Q: What does HISS give for the (100) surface of HfGeO4 (P-421m) (4.6 Å film)?
A: The theoretical band gap is 5.5 eV.

Task: estimate the DFT (PBEsol) result for Ca3V2O7 (I4/mmm).
Answer: theoretical band gap 0.0 eV

Q: What does HSE06 hybrid DFT give for AlAuNiHf(10-10) surface (No. 164) (thickness t = 11.0 Å)?
A: The theoretical band gap is 0.0 eV.

Q: What does ωB97X give for MgKSbCl6 (No. 149)?
A: The theoretical band gap is 8.7 eV.

Task: estimate the r2SCAN meta-GGA result for a (11-20) film of CsPtF6 (about 8 Å thick (on the ordered crystal's own axes), with Br for the outermost F).
Answer: theoretical band gap 0.0 eV

Q: What does DFT (PBEsol) give for BiAg5Te6(0 1 0) surface (No. 12) (thickness t = 6.2 Å)?
A: The theoretical band gap is 0.0 eV.

Q: What does DFT (PBEsol) give for the (110) surface of PtAg3Zn4 (P4/mmm) (10.2 Å film)?
A: The theoretical band gap is 0.0 eV.

Q: What does r2SCAN+rVV10 give for the (110) surface of NbCr (Pm-3m) (4.3 Å film)?
A: The theoretical band gap is 0.0 eV.